DFT results

With B3LYP-D4/C-PCM with 12 explicit outer waters, we obtain for [CrF(OH)₂(H₂O)₃] in aqueous solution (octahedral, S = 3/2) a mean bond length from Cr to F of 1.919 Å, a mean bond length from Cr to hydroxide of 1.946 Å, a mean bond length from Cr to water of 2.062 Å, a number of hydrogen bonds donated to the outer waters of 7 and a number of hydrogen bonds accepted from the outer waters of 6.
Calculations on CHNH₂* on Al-terminated θ-CuAl₂(001) with r2SCAN+rVV10//rev-vdW-DF2 (remark: the same calculation in rev-vdW-DF2 missed its lab check) yield a formation energy (against CH4(g), NH3(g) and H2(g)) of 0.28 eV.
With HSE06 ΔSCF on r2SCAN+rVV10 geometries, we obtain for an N atom (in C12H30HfN3; bonded to 2 C and Hf; one of 3 alike) of the adsorbed product of the step O-H* + Hf(NEt2)4 → O-Hf(NEt2)3* + HNEt2 on α-cristobalite SiO2(101) with 4.9 single silanols per nm² (coverage 0.61 per nm²) (remark: not checked against measurements; the product may have lower forms) a core-level N 1s binding-energy shift (relative to N bonded to 2 C and Hf in gaseous Hf(NEt2)4) of 0.27 eV.
Calculations on a surface Pd atom (bonded to 9 Pd; level with the surface's top heavy atom; one of 16 alike) of bare (111)-oriented palladium surface with RPBE ΔSCF on r2SCAN+rVV10 geometries yield a core-level Pd 3d5/2 binding energy (from the Fermi level, calibrated to one measured line) of 334.80 eV and a core-level Pd 3d5/2 binding-energy shift (relative to the substrate's own line) of -0.28 eV.
With HSE06 on r2SCAN geometries, we obtain for an O atom (bonded to 2 In and 1 Ga at 1.86 to 2.12 Å) (the higher in coupling of 2 such) in a-InGaO (In:Ga = 2:1) (melt-quench model no. 2, without defects) (remark: such values missed their lab check; a learned potential made the glass) a quadrupole coupling C_Q of ¹⁷O of 5.54 MHz.
With r2SCAN+rVV10//rev-vdW-DF2, we obtain for the reaction OOH* → OH* + O* on Cu(111) (remark: the same calculation in rev-vdW-DF2 missed its lab check) an activation barrier from the adsorbed reactant of 0.02 eV.
With DFT-PBEsol, we obtain for rutile TiO₂ codoped with 1 Dy_Ti and 1 F_O per 8 f.u. (lowest-energy configuration found, relaxed to zero stress, space group Cm) (remark: not checked against measurements) a lowest zone-center optical phonon (24-atom cell, no LO-TO splitting) of 36 cm-1 and a highest zone-center optical phonon (24-atom cell, no LO-TO splitting) of 808 cm-1.
Calculations on a freestanding (001) film of orthorhombic TiO₂ (brookite, space group Pbca) with a thickness of 4 cation layers (clean slab, indexed to a 9.2 × 5.4 × 5.1 Å bulk cell) with one-shot HSE06 on r2SCAN+rVV10 orbitals and geometries (remark: not checked against measurements) yield a surface energy (mean of both faces) of 1.05 J/m2.
Calculations on O_i in a-In-Ga-Zn-O (In:Ga:Zn = 10:1:1) (at a site where it rests at charge 0 as a peroxide ion, with O bonded to In at 2.13 Å, In at 2.20 Å, and O bonded to In at 2.14 Å, In at 2.29 Å, In at 2.47 Å, Fermi level at the conduction band minimum, against ½O2) with DFT-HSE06 (remark: a learned potential made the glass; not checked against measurements, and a related check on crystals missed; a single hole may be bound too weakly; one site in one model) yield a formation energy (charge -1) of 0.38 eV.
Calculations on the reaction Ru(Me-amd)(CO)2* → Ru(CO)2* + Me-amd* on Ru/Si-terminated CsCl-type RuSi(110) (Me-amd: N,N'-dimethylacetamidinate) with harmonic transition-state theory on r2SCAN+rVV10//rev-vdW-DF2 (remark: the same calculation in rev-vdW-DF2 missed its lab check on barriers; the saddle has no imaginary mode on a rigid slab; the surface itself rearranges) yield a log10 of the forward rate constant in s⁻¹ (200 °C) of 7.2, a log10 of the forward rate constant in s⁻¹ (300 °C) of 8.3, a log10 of the forward rate constant in s⁻¹ (400 °C) of 9.1 and a log10 of the backward rate constant in s⁻¹ (300 °C, per site at unit coverages) of 8.3.
Calculations on the reaction [C4H7O2]* + Ru(EtCp)2 → EtCp* + [C4H7O2]Ru(EtCp) (Ru(EtCp)2 = bis(ethylcyclopentadienyl)ruthenium) at a full inhibitor layer of butanoic acid (bound by nPrCOOH + NH2* → C4H7O2* + NH3; 4.3 per nm²), less one molecule per cell, on amorphous Si₃N₄ film surface with NH₂ and NH site densities of 4.3 and 4.3 nm⁻², respectively (1.16 nm² of surface per supercell) with ωB97M-V//r2SCAN+rVV10 (remark: not checked against measurements; from a constrained structure, not a true saddle; its edge-sharing tetrahedra may be unusually reactive; one patch of a glass that a learned potential made; the slab has a lower form) yield a transition-state energy (relative to the separated reactants) of 4.54 eV and an activation barrier (from the adsorbed state) of 5.47 eV.
Calculations on gaseous C2H2 (name: acetylene) with ωB97M-V without VV10//ωB97X-D3(BJ) yield a dipole moment of 0.00 D and a mean static electronic polarizability of 3.48 Å³.